Simulation summary

HfO2 (Pca21), La on Hf's site next to La on Hf's site, charge -1, spin 1/2, about C1 symmetry by PBEsol on HSE06 geometries (remark: this charge is never the stable one; the defect's images may have set the spin's place; the electron may be partly the host's own) -> spin population summed over all Hf atoms -0.03 electrons, spin population summed over all La atoms 0.01 electrons, spin population summed over all O atoms 1.01 electrons